First-principles data

At the rev-vdW-DF2 on r2SCAN+rVV10 geometries level, one Ar atom in non-crystalline TiSi2O6 (at one cell's bottleneck, in a ring of 1 Ti, 7 Si and 8 O atoms, centred 1.75 Å from the nearest atom of the undisturbed glass, closest contact Ar to O 2.66 Å) (remark: not checked against measurements; a learned potential made the glass) shows a barrier to permeation (highest point of the easiest path through the glass, relative to the free gas) of 1.41 eV and a barrier to diffusion (highest point of the easiest path through the glass, relative to the lowest site) of 1.69 eV.
According to PBE0-D3(BJ) on r2SCAN+rVV10 geometries, one CO2 molecule in non-crystalline GeS2 (closest guest–host pair O···S at 2.82 Å, in one cell's bottleneck centred 2.53 Å from the nearest atom of the glass without the guest) (remark: not checked against measurements; a learned potential made the glass) has a barrier to permeation (highest point of the easiest path through the glass, relative to the free gas) of 0.25 eV and a barrier to diffusion (highest point of the easiest path through the glass, relative to the lowest site) of 0.65 eV.
According to PBE0-D3(BJ) on r2SCAN+rVV10 geometries, one H2 molecule in non-crystalline ZrSiO4 (at one cell's bottleneck, in a ring of 5 Zr, 2 Si and 7 O atoms, centred 1.37 Å from the nearest atom of the undisturbed glass, closest contact H to O 1.92 Å) (remark: not checked against measurements; a learned potential made the glass; bonds of the glass change) has a barrier to permeation (highest point of the easiest path through the glass, relative to the free gas) of 0.83 eV and a barrier to diffusion (highest point of the easiest path through the glass, relative to the lowest site) of 0.99 eV.
According to rev-vdW-DF2 on r2SCAN+rVV10 geometries, one Kr atom in non-crystalline GeSe2 (closest guest–host pair Kr···Se at 3.14 Å, in one cell's bottleneck centred 2.23 Å from the nearest atom of the glass without the guest) (remark: not checked against measurements; a learned potential made the glass) has a barrier to permeation (highest point of the easiest path through the glass, relative to the free gas) of 1.04 eV.
According to r2SCAN on r2SCAN+rVV10 geometries, one H2O molecule in amorphous Y2Si2O7 (at one cell's bottleneck, in a ring of 3 Y, 3 Si and 6 O atoms, centred 1.95 Å from the nearest atom of the undisturbed glass, closest contact H to O 1.47 Å) (remark: not checked against measurements; a learned potential made the glass; for the intact gas, which may also react with the glass; a lower path may be missing) has a barrier to permeation (highest point of the easiest path through the glass, relative to the free gas) of 1.12 eV and a barrier to diffusion (highest point of the easiest path through the glass, relative to the lowest site) of 2.31 eV.